compound  symmetry  system  functional  result
Ag5In  R32  -  BLYP  DOS near E_F (about ±0.4 eV) 0.287 states/eV per atom
Fe2Rh6B  Fm-3m  (111) surface, 4.5 Å film  HSE06  magnetic moment 1.31 μB/atom